Benchmark for K2MnF4 (I4/mmm)

Density. Calculations give 3.057 g/cm³ with DFT-PBEsol, 2.97 g/cm³ with DFT-HSE06, 3.07 g/cm³ with r2SCAN+U+rVV10, 3.02 g/cm³ with r2SCAN+U, 3.03 g/cm³ with DFT-r2SCAN and 2.909 g/cm³ with DFT-PBE. Measurements give 3 g/cm³ (K2NiF4 type, pycnometry).

Néel temperature. Calculations give 38 K with r2SCAN+U. In the lab it is 42.3 K.

Lattice constant c. Calculations give 13.36 Å with DFT-PBE, 13.2 Å with DFT-r2SCAN and 13.11 Å with DFT-PBEsol. Measurements give 13.272 Å (K2NiF4 type), 13.259 Å (K2NiF4 type, tetragonal, single crystal, 300 K, neutron diffraction) and 13.217 Å (K2NiF4 type, tetragonal, single crystal, 298 K, X-ray diffraction).

Lattice constant a. Calculations give 4.158 Å with DFT-PBEsol, 4.226 Å with DFT-PBE and 4.164 Å with DFT-r2SCAN. In the lab it is 4.2 Å (tetragonal, X-ray powder diffraction), 4.174 Å (K2NiF4 type) and 4.171 Å (tetragonal).